{"formula": "Ni segregated at the fcc Rh Σ5 (210)[001] symmetric tilt GB", "case": "1.24 solute atoms per nm²", "xc": "r²SCAN", "remark": "this method missed its lab check", "segregation energy from its most stable site in bulk Rh (negative if bound) (most stable site) [eV]": -0.19}